DFT results

Task: estimate the r²SCAN result for Mo(F) Σ3 (111)/[1-10] symmetric tilt grain boundary, bcc Mo host with F at the boundary (site of lowest segregation energy, one solute atom per 0.69 nm²).
Answer: distance from the F solute to the nearest Mo atom 2.21 Å, F solute charge from Bader analysis -0.81 e and site volume of the F solute from Voronoi tessellation 12.4 Å³

Task: estimate the r2SCAN+rVV10 result for antipolar orthorhombic (Pbca) HfO2 with Zr on 50% of the cation sites (stress-free, one quasi-random Hf16Zr16O64 cell).
Answer: volume per cation 33.26 Å³

Task: estimate the PBEsol ΔSCF on HSE06 geometries result for an In atom (bonded to 3 O at 2.11 to 2.31 Å and 1 Al at 2.87 Å; 2.0 Å from the defect's centre; 0.9 Å into the amorphous InGaZnO4 from the interface) at an O vacancy (charge 0; 0.4 Å into the amorphous Al2O3 from the interface) in a stack of amorphous Al2O3 film on amorphous InGaZnO4 (remark: atoms' shifts narrowly missed their lab check; one small model of the interface; includes a wider rearrangement of the stack).
Answer: ΔBE (In 3d, same atom, with defect minus without) -0.79 eV, In 3d binding-energy shift excluding final-state screening, vs. the same atom with no defect -0.34 eV and final-state contribution to the In 3d core-level shift relative to the same atom without the defect -0.45 eV

Task: estimate the B2GP-PLYP-D3(BJ)//ωB97X-D3(BJ) result for the gas-phase dissociative electron attachment e⁻ + MnOCl2 → MnCl2 + O⁻ (remark: not checked against measurements; spin-contaminated).
Answer: 0 K thermochemical threshold energy 0.21 eV

Q: What does HSE give for a selenium dopant on an oxygen site in c-In2O3?
A: The r_min(Se–O), charge state q = +6 is 1.69 Å, the Δr(Se) from the lattice site, q = +6 is 1.99 Å, the r_min(Se–O), charge state q = +4 is 1.75 Å, the Δr(Se) from the lattice site, q = +4 is 1.85 Å, the r_min(Se–O), charge state q = +2 is 1.80 Å and the Δr(Se) from the lattice site, q = +2 is 0.95 Å.

Q: What does r²SCAN give for Cl substituting for Ir at the Σ5 (310)[001] symmetric tilt grain boundary in CsCl-type IrAl (one solute atom per 0.85 nm²) (remark: not checked against measurements)?
A: The lowest segregation energy, referenced to a substitutional site in bulk IrAl (negative values favour segregation) is -2.25 eV.

Q: What does rev-vdW-DF2//r2SCAN+rVV10 give for the reaction OH* + pyrrole → NC4H4* + H2O on methylated amorphous SiO2 (a model of SiOCH), with 2.8 Si-CH3 and 1.4 OH per nm² (1.45 nm² cell) (remark: not checked against measurements; one patch of a glass that a learned potential made; the slab may have a lower form)?
A: The energy of the adsorbed products relative to the separated reactants is 0.04 eV, the reaction energy between isolated reactants and isolated products is 0.37 eV and the energy cost of desorbing the volatile by-product is 0.33 eV.

Q: What does r²SCAN give for an O atom (bonded to 1 In and 3 Zn; 2.70 Å from the defect) at interstitial H (charge -1; as H on metal; nearest metals Zn at 1.7 Å, In at 1.9 Å, Zn at 2.6 Å, Zn at 3.4 Å and Ga at 3.4 Å) in amorphous InGaZnO4 (remark: not checked against measurements; a learned potential made the glass; usually not the lowest form at this charge; without the cell's charged background, about 0.2 eV higher per unit of positive charge; with the core hole its sign may differ)?
A: The initial-state O 1s core-level shift (CLS) from the mean O binding energy in the defect-free film is -0.06 eV and the initial-state oxygen 1s core-electron binding energy minus that of the same atom without the defect is 0.03 eV.